First-principles data

HSE run on Li3UO4 (I4/mmm, #139), +3% uniaxial strain parallel to [100] finished: calculated bandgap = 3.45 eV
MACE-MPA-0 (machine-learned potential) run on LaCuIn (P6_3/mmc, #194) finished: shear modulus (VRH average) = 26.75 GPa, Hill Young's modulus EH = 67.97 GPa, C11 = 107.0 GPa, C12 = 48.44 GPa, C13 = 32.46 GPa, C33 = 48.70 GPa